Calculated properties

[mBEEF] BeZnS2 [P-4m2], +1.5% uniaxial strain along [001]: strain energy per atom = 1.038 meV per atom, tension-positive uniaxial stress = 1.203 GPa